* amorphous In2O3 (a-In2O3), O atom (bonded to 4 In at 2.16 to 2.35 Å), defect-free, quenched sample 1: LAK on r2SCAN geometries (remark: such values missed their lab check; a learned potential made the glass) quadrupole coupling C_Q of ¹⁷O 1.19 MHz